Calculated properties

RbZnInCl6 (P312) by PBEsol+D3 => B0 20 GPa
Y3C2 (R-3m), at 0.5 GPa by DFT-r2SCAN => near-Fermi-level density of states (DOS, window half-width ≈ 0.2 eV) 0.271 states/eV per atom